First-principles data

Calculations on La6 Pd1 Rh4 in I-42m with r2SCAN meta-GGA yield a colour CIELAB (L*) of 78, a colour CIELAB (a*) of 0.00, a colour CIELAB (b*) of 1 and a colour CIELAB (C*) of 1.

With r2SCAN meta-GGA, we obtain for Ga5 Nb1 Rh4 in P4/mmm a colour CIELAB (L*) of 76, a colour CIELAB (a*) of 0.00, a colour CIELAB (b*) of 3 and a colour CIELAB (C*) of 3.

Calculations on Ag1 Pd4 S1 in C2/c with r2SCAN meta-GGA yield a colour CIELAB (L*) of 78, a colour CIELAB (a*) of 0.00, a colour CIELAB (b*) of 1 and a colour CIELAB (C*) of 1.

Calculations on Ga15 In2 Zn2 in R-3m with r2SCAN meta-GGA yield a colour CIELAB (L*) of 93, a colour CIELAB (a*) of 0.00, a colour CIELAB (b*) of 0.00 and a colour CIELAB (C*) of 0.00.